DFT results

ScPtGa [Pnma], Ta on the Sc site, 1 in 8 by HSE → density of states within about 0.4 eV of the Fermi energy 0.348 states/eV per atom